First-principles data

Compound  System  Functional  Remark  Result
H-covered Si(110)  reaction BCl3(g) + H* → BCl2* + HCl(g) (exchange with a surface group; the two bonds swap partners) at a surface Si atom, 1.25 nm² cell  transition-state theory on RPBE//r2SCAN+rVV10  not checked against measurements  log₁₀ of the rate of crossing the barrier from the gas, per free site, in s⁻¹, at p = 1 Torr and T = 400 °C -15.6; log₁₀ of the rate of crossing the barrier from the gas, per free site, in s⁻¹, at p = 1 Torr and T = 600 °C -11.5; log₁₀ of the rate of crossing the barrier from the gas, per free site, in s⁻¹, at p = 1 Torr and T = 800 °C -8.8; log₁₀ of the rate of crossing the barrier from the gas, per free site, in s⁻¹, at p = 1 Torr and T = 1000 °C -7.0
α-cristobalite SiO2(101) surface with a single-silanol density of 4.9 nm⁻²  reaction O-HfCl2(OH)* + H2O → O-HfCl(OH)2* + HCl (co-reactant's ligand exchange; following O-H* + HfCl4 → O-HfCl3* + HCl and then O-HfCl3* + H2O → O-HfCl2(OH)* + HCl; the grafted Hf is bonded to one O and one OH of the surface), slab model with a 1.63 nm² lateral cell  transition-state theory on r2SCAN+rVV10  this method missed its lab check on barriers; the products lie above the transition state  log₁₀ of the rate of crossing the barrier from the gas, per free site, in s⁻¹, at p = 1 Torr and T = 200 °C 2.7; log₁₀ of the rate of crossing the barrier from the gas, per free site, in s⁻¹, at p = 1 Torr and T = 300 °C 2.7; log₁₀ of the rate of crossing the barrier from the gas, per free site, in s⁻¹, at p = 1 Torr and T = 400 °C 2.8; base-10 logarithm of the rate constant (s⁻¹) at 100 °C, with the adsorbed state as the initial state 2.2; base-10 logarithm of the rate constant (s⁻¹) at 200 °C, with the adsorbed state as the initial state 4.6; base-10 logarithm of the rate constant (s⁻¹) at 300 °C, with the adsorbed state as the initial state 6.3
unpassivated, adsorbate-free Si(001) surface, 2×1  reaction Ge2H6(g) → Ge2H5* + H* (dissociative adsorption) at the two atoms of one dimer (bare Ge and bare Ge), slab model with a 2.36 nm² lateral cell  transition-state theory on rev-vdW-DF2//r2SCAN+rVV10  r2SCAN+rVV10 missed its lab check on barriers; a barrierless path may exist  log₁₀ of the rate of crossing the barrier from the gas, per free site, in s⁻¹, at p = 1 Torr and T = 400 °C 1.2; log₁₀ of the rate of crossing the barrier from the gas, per free site, in s⁻¹, at p = 1 Torr and T = 600 °C 1.3; log₁₀ of the rate of crossing the barrier from the gas, per free site, in s⁻¹, at p = 1 Torr and T = 800 °C 1.3; log₁₀ of the rate of crossing the barrier from the gas, per free site, in s⁻¹, at p = 1 Torr and T = 1000 °C 1.4; base-10 logarithm of the rate constant (s⁻¹) at 400 °C, with the adsorbed state as the initial state 7.5; base-10 logarithm of the rate constant (s⁻¹) at 600 °C, with the adsorbed state as the initial state 8.5